1. Zr3AlC2 MAX phase: r2SCAN+SOC volume 16.0 Å³ per atom
2. V2Pd (Fmmm): HSE12s volume 13.5 Å³ per atom